First-principles data

crystal, symmetry, theory, remark, result
Hf2PtS4Se2, C2/m, r2SCAN+D3(BJ), -, hole effective mass (harmonic mean over directions) 0.519 m_0
GaSc₄N₅, "I-4, no. 82", GGA-PBEsol, -, hole effective mass (harmonic mean over directions) 2.557 m_0; GH 45.37 GPa; E_Hill 123.9 GPa; single-crystal elastic constant C11 203.0 GPa; single-crystal elastic constant C12 119.4 GPa; single-crystal elastic constant C13 138.4 GPa
Sn₃SeS₅, "P3m1, no. 156", r²SCAN, -, hole effective mass (harmonic mean over directions) 0.569 m_0
MgZrRhAl, F-43m, r²SCAN, -, hole effective mass (harmonic mean over directions) 0.795 m_0
BeCd2ZnSe4, R3m, GGA-PBEsol, -, hole effective mass (harmonic mean over directions) 0.251 m_0; GH 20.81 GPa; E_Hill 55.79 GPa; single-crystal elastic constant C11 83.64 GPa; single-crystal elastic constant C12 40.45 GPa
Sr₂BrCl₃, "P-4m2, no. 115", r²SCAN, doubtful, hole effective mass (harmonic mean over directions) 1.085 m_0
LiTa₃O₈, "Cm, no. 8", GGA-PBEsol, doubtful, hole effective mass (harmonic mean over directions) 3.778 m_0
BaHfP₂O₈, "P-3m1, no. 164", LDA+U, doubtful, hole effective mass (harmonic mean over directions) 2.490 m_0
BeHg₂Zn₂Se₅, "I-4m2, no. 119", r²SCAN, -, hole effective mass (harmonic mean over directions) 0.195 m_0
PbBeZn₂S₄, "P3m1, no. 156", GGA-PBEsol, -, hole effective mass (harmonic mean over directions) 0.799 m_0
Ag₂Pb₂S₃, "C2/m, no. 12", rVV10, -, hole effective mass (harmonic mean over directions) 0.517 m_0
Ca₄Cl₃FAt₄, "I-42m, no. 121", r2SCAN+D3(BJ)-ATM, -, hole effective mass (harmonic mean over directions) 1.816 m_0; highest Γ-point phonon frequency of the simulation cell 292.4 1/cm
Zn₃CdAl₂P₂N₈, "P1, no. 1", vdW-DF-cx, -, hole effective mass (harmonic mean over directions) 1.090 m_0
La3CuO6, P2/m, AM05, -, hole effective mass (harmonic mean over directions) 2.445 m_0
LiMgGaO₃, "Imm2, no. 44", LDA, doubtful, hole effective mass (harmonic mean over directions) 1.587 m_0
CsRb3Sb2F10, Amm2, r²SCAN, doubtful, hole effective mass (harmonic mean over directions) 6.209 m_0
MoSnS4, I-4, TASK, doubtful: the gap is so narrow that the bands may be inverted, hole effective mass (harmonic mean over directions) 0.312 m_0
AuPN₂, "I-42d, no. 122", r²SCAN, -, hole effective mass (harmonic mean over directions) 1.310 m_0
CaAuO2, C2/m, LDA, -, hole effective mass (harmonic mean over directions) 0.584 m_0
Pb₂Ti₃O₈, "C2/m, no. 12", LDA, -, hole effective mass (harmonic mean over directions) 0.564 m_0
CdAl₂Te₂Se₂, "C2, no. 5", r2SCAN-L, doubtful, hole effective mass (harmonic mean over directions) 0.442 m_0
Ge₄S₃Te, "R3m, no. 160", mBJ, -, hole effective mass (harmonic mean over directions) 0.410 m_0
SrMgTe₂, "R-3m, no. 166", GGA-PBEsol, -, hole effective mass (harmonic mean over directions) 0.288 m_0; GH 22.96 GPa; E_Hill 58.31 GPa; single-crystal elastic constant C11 69.27 GPa; single-crystal elastic constant C12 27.05 GPa
In₂AuAlSb₂P₂, "P1, no. 1", GGA-PBEsol, -, hole effective mass (harmonic mean over directions) 0.149 m_0
IrSbTe, "Pca2₁, no. 29", optB88-vdW, doubtful, hole effective mass (harmonic mean over directions) 0.309 m_0
Mg₄STe₂Se, "Pm, no. 6", vdW-DF-C09, doubtful, hole effective mass (harmonic mean over directions) 0.451 m_0
Mg₂AsN₃, "Cmc2₁, no. 36", r2SCAN+D4, -, hole effective mass (harmonic mean over directions) 1.315 m_0
K₂Tl₂Se₃S, "Fmm2, no. 42", GGA-PBEsol, -, hole effective mass (harmonic mean over directions) 0.826 m_0; GH 12.10 GPa; E_Hill 30.69 GPa; highest Γ-point phonon frequency of the simulation cell 257.5 1/cm; energy relative to the composition-weighted average of KTlSe₂ and KTlS₂ in their I4/mcm forms 3.358 meV per atom; Poisson's ratio (Voigt–Reuss–Hill average) 0.268
Mg₂Be₃STe₄, "R3m, no. 160", r2SCAN+SOC, -, hole effective mass (harmonic mean over directions) 0.417 m_0
Ga2AlB2N5, Imm2, rVV10, doubtful, hole effective mass (harmonic mean over directions) 0.837 m_0
LiScTe₂, "P-3m1, no. 164", r²SCAN, -, hole effective mass (harmonic mean over directions) 0.293 m_0
Ac3LuO6, Cm, HSE, doubtful, hole effective mass (harmonic mean over directions) 2.208 m_0